Simulation summary

| crystal | system | theory | remark | result |
|---|---|---|---|---|
| indium gallium oxide (amorphous, 2 In per 1 Ga) | O atom (bonded to 3 In and 1 Ga; 3.31 Å from the defect) at interstitial H (charge +1; as a hydroxyl; nearest metals Ga at 2.4 Å, In at 2.6 Å, Ga at 2.9 Å, In at 2.9 Å and In at 3.1 Å) | HSE06 on r2SCAN geometries | such values missed their lab check; a learned potential made the glass; the sign means little, as η is near 1 | nuclear quadrupole coupling constant C_Q of ¹⁷O -2.31 MHz |
| indium zinc oxide (amorphous, 1 In per 5 Zn) | O atom (bonded to 4 Zn at 1.93 to 2.20 Å), pristine structure from quench run 3 | r2SCAN | such values missed their lab check; a learned potential made the glass | nuclear quadrupole coupling constant C_Q of ¹⁷O 4.12 MHz; EFG tensor asymmetry 0.37 |
| amorphous multicomponent oxide with In, Ga and Zn cations in a mole ratio of 4:1:1 | O atom (bonded to 3 In and 1 Zn; 2.89 Å from the defect) at interstitial H (charge -1; as a hydroxyl; nearest metals In at 2.6 Å, In at 2.7 Å, In at 2.8 Å, Zn at 3.2 Å and In at 3.2 Å) | LAK on r2SCAN geometries | such values missed their lab check; a learned potential made the glass; it may ionize in a larger cell; metals trap two of the electrons, and in HSE06 such forms are almost never as stable as charge +1 | nuclear quadrupole coupling constant C_Q of ¹⁷O -2.55 MHz |
| amorphous multicomponent oxide with In, Ga and Zn cations in a mole ratio of 2:1:3 | O atom (bonded to 3 In; to 3 In and 1 Zn without the defect; 2.41 Å from the defect) at an O vacancy with one H 3.6 Å away (charge -1; as H on metal; the missing O was bonded to 1 In, 2 Ga and 1 Zn; the metals nearest to the vacant site are Ga at 1.3 Å, In at 1.7 Å, Zn at 2.7 Å, Ga at 3.1 Å and Zn at 3.3 Å) | HSE06 on r2SCAN geometries | such values missed their lab check; a learned potential made the glass; metals trap two of the electrons, and in HSE06 such forms are almost never as stable as charge +1; the sign means little, as η is near 1 | nuclear quadrupole coupling constant C_Q of ¹⁷O 4.19 MHz |
| indium zinc oxide (amorphous, 1 In per 1 Zn) | O atom (bonded to 4 In at 2.09 to 2.33 Å), pristine structure from quench run 7 | HSE06 on r2SCAN geometries | such values missed their lab check; a learned potential made the glass | nuclear quadrupole coupling constant C_Q of ¹⁷O -1.68 MHz |
| amorphous multicomponent oxide with In, Ga and Zn cations in a mole ratio of 2:1:1 | O atom (bonded to 2 In and 1 Ga; 3.99 Å from the defect) at an O vacancy holding one H (charge -1; as H on metal; the missing O was bonded to 1 In, 1 Ga and 1 Zn; nearest metals Ga at 1.5 Å, In at 1.8 Å, Zn at 2.1 Å, In at 3.6 Å and In at 3.6 Å) | r2SCAN | such values missed their lab check; a learned potential made the glass; it may ionize in a larger cell; metals trap two of the electrons, and in HSE06 such forms are almost never as stable as charge +1 | nuclear quadrupole coupling constant C_Q of ¹⁷O 5.17 MHz; EFG tensor asymmetry 0.52 |
| amorphous In2O3 | O atom (bonded to 4 In; 3.60 Å from the defect) at two interstitial H from a split H2 (charge 0; as one H on metal and a hydroxyl; the metals nearest to either H are In at 1.7 Å, In at 2.7 Å, In at 2.8 Å, In at 2.9 Å and In at 3.2 Å) | LAK on r2SCAN geometries | such values missed their lab check; a learned potential made the glass; includes a lasting rearrangement of the glass | nuclear quadrupole coupling constant C_Q of ¹⁷O -2.71 MHz |
| indium zinc oxide (amorphous, 2 In per 1 Zn) | O atom (bonded to 4 In; 3.81 Å from the defect) at interstitial H (charge +1; as a hydroxyl; nearest metals In at 2.6 Å, In at 2.7 Å, In at 2.8 Å, In at 2.9 Å and In at 3.0 Å) | r2SCAN | such values missed their lab check; a learned potential made the glass; the sign means little, as η is near 1 | nuclear quadrupole coupling constant C_Q of ¹⁷O 2.39 MHz; EFG tensor asymmetry 0.95 |
| amorphous multicomponent oxide with In, Ga and Zn cations in a mole ratio of 2:1:2 | O atom (bonded to 3 In and 1 Ga; 2.88 Å from the defect) at interstitial H (charge -1; as a hydroxyl; nearest metals In at 2.6 Å, Zn at 2.6 Å, Zn at 2.6 Å, In at 2.7 Å and In at 2.8 Å) | LAK on r2SCAN geometries | such values missed their lab check; a learned potential made the glass; it may ionize in a larger cell; metals trap two of the electrons, and in HSE06 such forms are almost never as stable as charge +1 | nuclear quadrupole coupling constant C_Q of ¹⁷O 1.43 MHz |
| amorphous multicomponent oxide with In, Ga and Zn cations in a mole ratio of 3:2:1 | O atom (bonded to 1 In and 2 Ga; 2.70 Å from the defect) at interstitial H (charge -1; as H on metal; nearest metals Ga at 1.6 Å, Ga at 2.9 Å, In at 3.0 Å, Zn at 3.5 Å and Ga at 3.5 Å) | r2SCAN | such values missed their lab check; a learned potential made the glass; usually not the lowest form at this charge | nuclear quadrupole coupling constant C_Q of ¹⁷O 5.59 MHz; EFG tensor asymmetry 0.06 |
| amorphous multicomponent oxide with In, Ga and Zn cations in a mole ratio of 1:2:1 | O atom (bonded to 2 In and 1 Zn at 1.89 to 2.15 Å), pristine structure from quench run 6 | HSE06 on r2SCAN geometries | such values missed their lab check; a learned potential made the glass | nuclear quadrupole coupling constant C_Q of ¹⁷O 5.98 MHz |
| gallium zinc oxide (amorphous, 2 Ga per 1 Zn) | O atom (bonded to 2 Ga and 1 Zn at 1.86 to 1.95 Å) (the lower in coupling of 2 such), pristine structure from quench run 5 | r2SCAN | such values missed their lab check; a learned potential made the glass | nuclear quadrupole coupling constant C_Q of ¹⁷O 5.63 MHz; EFG tensor asymmetry 0.69 |